Simulation summary

Crystal	Space group	System	Functional	Remark	Surface energy σ [J/m^2]
iridium cobalt silicide IrCoSi<sub>2</sub>	P2<sub>1</sub>	(100) face, slab thickness = 4.6 Å	vdW-DF	doubtful: it includes the strain energy of another functional's geometry	1.43